Task: estimate the HSE06+D3 result for titanium nitride bromide (TiNBr) in Pca2₁.
Answer: calculated minimum direct energy gap 2.82 eV and density ρ 3.56 g/cm^3

Q: What does DFT-r2SCAN give for Hf1 Mg1 Pd2 Sb2 in I-42d?
A: The calculated minimum direct energy gap is 0.38 eV.